Compound, Symmetry, System, Functional, Remark, Result, measured
monoclinic Sn₂AgSb₃(11-1) surface, No. 9, "terminated by a half layer of AgSn, with 2 Sb beneath and, on the other side, terminated by a half layer of AgSn, with Sb and Sb beneath", r2SCAN+rVV10, -, mean surface energy 0.59 J/m²; mean tensile surface stress averaged over directions 1.4 N/m, -
monoclinic Y₅Si₄(010) surface, No. 14, "terminated by 3 Y, with Y beneath", r2SCAN, -, work function 2.76 eV, -
orthorhombic V₂O₅ (divanadium pentoxide), No. 62, "(001) slab, V-terminated, with 2 O (out of VO₂), O, V (out of VO₂) and 2 O beneath, from the bulk band edges", HSE06, -, electron affinity 5.09 eV, V2O5 (Pmmn): electron affinity = 6.46 eV
trigonal Ce₂N₂Se, No. 164, "v_Ce⁰, Ce-rich growth conditions", r2SCAN, -, defect formation energy 8.23 eV, -
α-quartz SiO2, P3221, S on O's site next to interstitial F, HSE06, F_i can rearrange into a lower defect, binding energy (positive if they attract) (S_O(+1) + F_i(0) → S_O–F_i(+1)) 2.86 eV; binding energy (positive if they attract) (S_O(0) + F_i(0) → S_O–F_i(0)) 2.11 eV; binding energy (positive if they attract) (S_O(0) + F_i(-1) → S_O–F_i(-1)) 0.45 eV, -
HfZrO4, Cmmm, interstitial Hf, r2SCAN with HSE06 band edges, further charges may be stable, unpaired electrons (charge +4) 0.00; unpaired electrons (charge +2) 0.00; unpaired electrons (charge 0) 0.00; unpaired electrons (charge -1) 1, -
Cu3Ga3SiSe8, P-4, "Sn on Ga's site, site 2g at 0 0.5 0.74", r2SCAN with HSE06 band edges, -, emission width at 300 K (hole capture at charge 0) 0.28 eV, -
rhombohedral PrCsS₂, No. 166, "Zr_Pr, at the defect's most favorable μ limit", r2SCAN+rVV10 with HSE06 band edges, further charges may be stable, formation energy with Fermi level at valence band top (charge +1) -1.93 eV; formation energy with Fermi level at valence band top (charge 0) 0.74 eV; formation energy with Fermi level at valence band top (charge -1) 4.19 eV, -
beta-strontium carbodiimide, -, v_N, r2SCAN with HSE06 band edges, -, zero phonon line (hole capture at charge 0) 3.57 eV; relaxation energy (hole capture at charge 0) 1.14 eV; mean phonon energy (hole capture at charge 0) 112 meV; classical barrier to nonradiative capture (hole capture at charge 0) 1.30 eV; emission peak if radiative (hole capture at charge 0) 2.43 eV; emission width at 300 K (hole capture at charge 0) 0.85 eV, -
h-boron nitride, -, N_B-N_B complex, HSE06, -, binding energy (positive if they attract) (N_B(+1) + N_B(+1) → N_B–N_B(+2)) -1.18 eV; binding energy (positive if they attract) (N_B(0) + N_B(+1) → N_B–N_B(+1)) -0.10 eV; binding energy (positive if they attract) (N_B(0) + N_B(0) → N_B–N_B(0)) 0.08 eV, -
trigonal Al₄HfC₄, No. 164, dilute limit of Fe doping, r2SCAN, it replaces Al, heat of solution at saturation 1.64 eV; change of volume -0.6 Å³ per solute atom; solute moment 3.0 μB, -
tetragonal Pt₂Si (diplatinum silicide), No. 139, "(101) slab, Pt-terminated, with Si beneath", r2SCAN, -, outer atoms move out from slab middle (Pt) -0.25 Å, -
orthorhombic MoBiO₄, No. 63, -, r2SCAN+U, -, states at Fermi level with spin-orbit coupling 0.09 per eV per atom, -
tetragonal PtEuAs(001) surface, No. 109, "terminated by a half layer of Pt, with Eu beneath and, on the other side, terminated by a half layer of Pt, with As beneath", r2SCAN, -, mean surface energy 1.30 J/m²; mean tensile surface stress averaged over directions 0.4 N/m, -
monoclinic C₈H₈O₂, No. 14, "N_O, 4e (0.24, 0.72, 0.47)", r2SCAN+rVV10 with HSE06 band edges, -, transition level above valence band (0/-1) 2.06 eV; transition level below conduction band (0/-1) 1.63 eV, -
trigonal gadolinium(III) hydride(10-11) surface, -, "terminated by 2 H, with H and Gd beneath, from the bulk band edges", HSE06, -, ionization energy 4.35 eV, -